| compound | symmetry | theory | remark | result |
|---|---|---|---|---|
| orthorhombic VOHF | No. 19 | r2SCAN+U | - | ⟨μ_spin(V)⟩ including induced moments 3 μ_B |
| tetragonal AuCuTi2 | No. 123 | r2SCAN meta-GGA | - | ⟨μ_spin(Ti)⟩ including induced moments 0.95 μ_B |
| trigonal TlGdSe2O8 | No. 164 | r2SCAN meta-GGA | - | ⟨μ_spin(Gd)⟩ including induced moments 7 μ_B |
| scacchite (MnCl2) | R-3m | r2SCAN+U+rVV10 | - | ⟨μ_spin(Mn)⟩ including induced moments 5 μ_B |
| monoclinic FeBF5 | No. 15 | r2SCAN+U | - | ⟨μ_spin(Fe)⟩ including induced moments 4 μ_B |
| tetragonal CrFeMgO4 | No. 91 | r2SCAN meta-GGA | - | ⟨μ_spin(Fe)⟩ including induced moments 4.89 μ_B; ⟨μ_spin(Cr)⟩ including induced moments 2.91 μ_B |
| Hf2ZrCo2Si3 | Cmcm | r2SCAN meta-GGA | - | ⟨μ_spin(Co)⟩ including induced moments 0.72 μ_B |
| triclinic SnFeMn2O6 | No. 1 | r2SCAN meta-GGA | - | ⟨μ_spin(Fe)⟩ including induced moments 4.75 μ_B |
| monoclinic CoCsF6 | No. 12 | r2SCAN+U | - | ⟨μ_spin(Co)⟩ including induced moments 2 μ_B |
| La4MnSe7 | Cm | r2SCAN+rVV10 | - | ⟨μ_spin(Mn)⟩ including induced moments 5 μ_B |
| AgCrGeSe3 | Cmcm | r2SCAN meta-GGA | - | ⟨μ_spin(Cr)⟩ including induced moments 3 μ_B |
| Tl2MnAuBr6 | P1 | r2SCAN+U+rVV10 | - | ⟨μ_spin(Mn)⟩ including induced moments 4 μ_B |
| monoclinic FeLi4GeO6 | No. 5 | r2SCAN+U | - | ⟨μ_spin(Fe)⟩ including induced moments 4 μ_B |
| monoclinic FeMnBaF7 | No. 15 | r2SCAN+U | - | ⟨μ_spin(Fe)⟩ including induced moments 5 μ_B |
| Ba2YMnS5 | Cmc21 | r2SCAN meta-GGA | With all its spins parallel, the crystal lies 25 meV per spin above this order in r2SCAN+rVV10, which is far less than in the model. So its spins don't follow the model, and none of these values can be relied on | ⟨μ_spin(Mn)⟩ including induced moments 3.84 μ_B |
| triclinic NH4NiMoSe4 | No. 1 | r2SCAN+rVV10 | - | ⟨μ_spin(Ni)⟩ including induced moments 1 μ_B |
| rhombohedral Cr3Al2CoS8 | No. 160 | r2SCAN meta-GGA | - | ⟨μ_spin(Co)⟩ including induced moments 2.12 μ_B; ⟨μ_spin(Cr)⟩ including induced moments 3.04 μ_B |
| monoclinic CoMg5O6 | No. 12 | r2SCAN+U | - | ⟨μ_spin(Co)⟩ including induced moments 3 μ_B |
| SrCaRu2O8 | P-3m1 | r2SCAN meta-GGA | - | ⟨μ_spin(Ru)⟩ including induced moments 2 μ_B |
| Zr5Co | Cm | r2SCAN meta-GGA | - | ⟨μ_spin(Co)⟩ including induced moments 0.83 μ_B |
| cubic Ag6GdO8Cl | No. 225 | r2SCAN meta-GGA | - | ⟨μ_spin(Gd)⟩ including induced moments 6.42 μ_B |
| monoclinic NiNCl2 | No. 12 | r2SCAN+U+rVV10 | - | ⟨μ_spin(Ni)⟩ including induced moments 2 μ_B |
| trigonal VCuCs2Cl6 | No. 164 | r2SCAN+U+rVV10 | - | ⟨μ_spin(V)⟩ including induced moments 2 μ_B |
| MnV2S4 | C2/m | r2SCAN meta-GGA | - | ⟨μ_spin(Mn)⟩ including induced moments 4.63 μ_B; ⟨μ_spin(V)⟩ including induced moments 1.82 μ_B |